Compound & Space group & Theory & Calculated minimum direct band gap [eV] \\
\hline
Na3LiBr4 & P-43m & GW (G0W0@PBEsol) & 6.933 \\